Calculated properties

- NaLiCl2(110) surface (space group P4/mmm, #123), d_slab = 5.4 Å: HSE06 theoretical E_g 6.63 eV
- In5P4As(11-20) surface (space group R3m, #160), d_slab = 4.2 Å: PBE theoretical E_g 1.77 eV
- LiCuBr2 (space group P-4m2, #115), two-dimensional structure, 2 monolayers: HSE06 theoretical E_g 3.85 eV
- dhcp Co (space group P63/mmc), (0001) surface, 13.9 Å film: LDA theoretical E_g 0.00 eV; vs experimental value: bulk Co (phase not stated): band gap 0 eV (a metal, no gap)
- Ga2Al2SbAs3 (space group P3m1, #156): PBE (remark: doubtful: so small a gap may close between the k-points) theoretical E_g 0.02 eV
- C49 TiSi2(001) surface, d_slab = 8.9 Å: rVV10 theoretical E_g 0.00 eV; vs experimental value: bulk TiSi2 (C49, Cmcm): band gap 0 eV (metallic, no gap)
- BaSrCl4 (space group P4/mmm, #123): HSE06 theoretical E_g 6.45 eV
- isoferroplatinum (Pt3Fe), (111) face, d_slab = 6.7 Å: r2SCAN (remark: not the ground state) theoretical E_g 0.00 eV